Q: What does HSE06 give for As₅BiSb₂Te₆ (Pm)?
A: The mixing enthalpy with respect to Pm Bi₃As₅Te₆ and Pm Sb₃As₅Te₆ is 6.471 meV/atom.